Au₂Cu₂Sn (P4/mbm) was studied in r2SCAN meta-GGA, where its lattice parameter a equals 6.950 Å and its unit cell dimension c equals 3.398 Å.
Ga₃AlP₂SbAs (P1) was studied in HSE06 hybrid DFT, where its V/N equals 22.9 Å3/atom.
Within EAM (force field), the (100) surface of Pd8Au (I4/mmm) (4.1 Å film) is found to have a surface energy γ of 1.76 J m⁻².
Within optB88-vdW, Zn on the Li site (ZnLi) in LiSbS₂ (R3̄) (8.33% Zn substitution) is found to have a calculated maximum gap around the Fermi energy of 1.034 eV and a calculated E_LUMO − E_HOMO of 0.000 eV.
CaAu₂GaAl (P4/nmm) was studied in DFT (PBEsol), where its V/N equals 19.8 Å3/atom.
Within HSE06 hybrid DFT, the (100) surface of RhGa3 (P42/mnm) (6.5 Å film) is found to have a density of states N(E) averaged over approximately EF ± 0.2 eV of 0.370 states/eV per atom.
BaAg₃Sb₂ (C2/m) was studied in MACE-MPA-0 (machine-learned potential), where its V/N equals 26.6 Å3/atom.
Within r²SCAN+rVV10, Re on the In site (ReIn) (3-fold site) in In₃Se₄ (R3̄m) (substituted fraction x = 1/12) is found to have a density of states N(E) averaged over approximately EF ± 0.4 eV of 0.203 states/eV per atom, a spin polarization around the Fermi energy of -36.63 %, a total spin moment per cell of 1.88 μ_B and a highest spin magnetic moment among all atomic sites of 1.662 μ_B.
Within r2SCAN meta-GGA, Hg on the Au site (HgAu) (7-fold site) in Au₂SnBi₂ (P1̄) (substituted fraction x = 1/12) is found to have a density of states N(E) averaged over approximately EF ± 0.4 eV of 0.435 states/eV per atom.
PdAu₂Zn₆ (C2/m) was studied in DFT (PBEsol), where its density of states N(E) averaged over approximately EF ± 0.2 eV equals 0.204 states/eV per atom, its modulus of rigidity (Hill average) equals 42.05 GPa, its polycrystalline Young's modulus (Hill) equals 114.2 GPa, its Poisson's ratio (Hill) equals 0.358, its vL (polycrystal) equals 4.088 km s⁻¹ and its vt (polycrystal) equals 1.920 km s⁻¹.
Ba₉In₄ (I4/m) was studied in HSE06 hybrid DFT, where its calculated Eg equals 0.00 eV.
Within r²SCAN+D3(BJ)-ATM, Li substituting for Zn in Cu3Zn (I4/mmm) (1 in 9) is found to have a density of states N(E) averaged over approximately EF ± 0.4 eV of 0.273 states/eV per atom.